Simulation summary

PBE+D3(BJ) gives BiSe4V (P-6m2) (sheared by +1.5% between the [11-20] and [0001] axes) a net spin moment of 0.17 μ_B/atom. LDA gives HfN2SSe (I-4m2) a V/N of 15.1 Å3/atom. PBEsol predicts that ordered Ge0.25Si0.75C (Cm) has a distance from silicon to the closest atom in its first coordination shell of 1.873 Å and a longest Si–neighbour distance in the first coordination sphere of 1.923 Å. r2SCAN gives AsIn3P2 (Imm2) a V/N of 26.6 Å3/atom.